Compound; Symmetry; Method; Result
SrSb2S4; #63; r2SCAN+rVV10; "hole mass (along a) 0.29 m_e; hole mass (along c) 0.39 m_e; hole mass (along b) 0.52 m_e"
SbF3; #12; r2SCAN+rVV10; "hole mass (along c) 1.9 m_e; hole mass (along b) 3.8 m_e; hole mass (along a) 28 m_e"
P4N4Br8; #86; r2SCAN+rVV10; "hole mass (in the ab plane) 15 m_e; hole mass (along c) 26 m_e"
C24H32Cl2N8O2Pt; #2; r2SCAN+rVV10; "hole mass (at 12° from [101]) 8.0 m_e; hole mass (at 5° from b) 20 m_e"
BaCuIO6; P312; r2SCAN; "hole mass (in the ab plane) 10 m_e; hole mass (along c) 20 m_e"
cobalt gallium selenide CoGaSe3; #62; r2SCAN; "hole mass (along c) 2.6 m_e; hole mass (along b) 2.6 m_e; hole mass (along a) 3.2 m_e"
lanthanum cobalt hydride LaCoH6; #166; r2SCAN; "hole mass (in the ab plane) 9.3 m_e; hole mass (along c) 10 m_e"
Li4Fe2O5; Cmmm; r2SCAN+U; "hole mass (along c) 0.45 m_e; hole mass (along a) 0.65 m_e; hole mass (along b) 32 m_e"
PdC10N2H10Cl4; #12; r2SCAN+rVV10; hole mass (at 5° from c) 7.5 m_e
EuBiV2O8; I-4m2; r2SCAN; "hole mass (in the ab plane) 2.6 m_e; hole mass (along c) 1.1 m_e"
calcium tungsten molybdenum oxide Ca2WMoO6; #12; r2SCAN+U; "hole mass (along b) 1.4 m_e; hole mass (at 5° from c) 3.8 m_e; hole mass (at 5° from the normal to the bc plane) 20 m_e"
K2Bi8Se13; C2/m; r2SCAN+rVV10; "hole mass (at 14° from the normal to the bc plane) 0.78 m_e; hole mass (along b) 1.8 m_e; hole mass (at 14° from c) 3.7 m_e"